Q: What does vdW-DF3-opt1 give for a (111) slab of Tl3Sr in Pm-3m, no. 221 (16.9 Å film)?
A: The computed E_gap is 0.00 eV.

Task: estimate the HSE06 hybrid DFT result for Re at the W position (Re_W) (next to 3 Mo, 4 Ta and 7 W) in MoW4Ta2 in R-3m, no. 166 (1 in 16).
Answer: substitution energy E_sub -0.69 eV

Task: estimate the HSE06 hybrid DFT result for In at the Al position (In_Al) (next to 2 As and 2 Sb) in ordered Ga0.2Al0.8As0.8Sb0.2 in F222, no. 22 (1 in 12).
Answer: computed largest gap near E_F 1.479 eV and computed energy of the lowest unoccupied state relative to the highest occupied state 1.479 eV

Q: What does HSE06 hybrid DFT give for a (110) slab of anatase titanium dioxide in I4_1/amd, no. 141 (4.0 Å film)?
A: The computed E_gap is 3.44 eV.
Experiment gives bulk TiO2 (anatase, I41/amd) a band gap of 3.2 eV (bulk).

Q: What does DFT (PBEsol) give for Cu3PdAuPt in I4/mmm, no. 139?
A: The mean density of states in a window of roughly ±0.4 eV centred on E_F is 0.517 states/eV per atom and the enthalpy of mixing ΔH_mix from the P4/mmm end members Pt2PdCu3 and Au2PdCu3 is -8.326 meV/atom.

Task: estimate the DFT (PBEsol) result for a (010) slab of Sn2CdPbTe4 in C2/m, no. 12 (8.8 Å film).
Answer: valence band maximum below the vacuum level 4.45 eV

Task: estimate the HSE06 hybrid DFT result for a (11-20) slab of ordered Cd0.75Zn0.25S0.75Te0.25 in R3m, no. 160 (4.1 Å film).
Answer: valence band maximum below the vacuum level 5.85 eV

Q: What does DFT-LDA give for TiMnGe in Ima2?
A: The mean density of states in a window of roughly ±0.4 eV centred on E_F is 0.804 states/eV per atom, the spin polarization near the Fermi level is -29.96 % and the largest single-site spin moment (m_max) is 1.706 μ_B.

Q: What does r2SCAN+SOC give for a neutral C monovacancy (V_C) (next to 2 Nb, 2 Ta and 2 Ti) in TaNb2TiC4 in P4/mmm, no. 123 (32-atom cell, from the pure elements) (remark: doubtful: it includes the strain energy of another functional's geometry)?
A: The defect formation energy is 0.59 eV.

Task: estimate the DFT (PBEsol) result for NiPt2CoFe2 in P4mm, no. 99.
Answer: C13 173.9 GPa, C33 313.4 GPa, C44 135.2 GPa, largest single-site spin moment (m_max) 2.853 μ_B, Hill-averaged Poisson ratio 0.294 and polycrystalline P-wave velocity 5.242 km/s

Q: What does r2SCAN meta-GGA give for a (11-20) slab of AuNiPd2 in R-3m, no. 166 (9.6 Å film)?
A: The net magnetic moment μ is 0.37 Bohr magnetons per atom.

Task: estimate the r2SCAN meta-GGA result for a 2D slab of SbAsO3.
Answer: EA 1.72 eV

Task: estimate the r2SCAN meta-GGA result for Sn substituting for Bi in LaBiAl2O6 in R3 (1 in 4).
Answer: computed largest gap near E_F 1.675 eV and computed energy of the lowest unoccupied state relative to the highest occupied state 0.660 eV

Q: What does DFT (PBEsol) give for a (110) slab of AuKRbAs in Ama2, no. 40 (12.1 Å film) (remark: doubtful: the gap is so narrow that the bands may be crossed or inverted)?
A: The computed lowest direct bandgap is 0.021 eV.

Q: What does HSE06 hybrid DFT give for a (010) slab of Sn3Au3Ca in P2_1/m, no. 11 (4.7 Å film) (remark: doubtful)?
A: The mean density of states in a window of roughly ±0.2 eV centred on E_F is 0.229 states/eV per atom.

Task: estimate the vdW-DF result for a slab model of the (100) surface of TaMg2N3 (about 10 Å thick ({11-20} on the underlying hexagonal axes)).
Answer: valence band maximum below the vacuum level 4.64 eV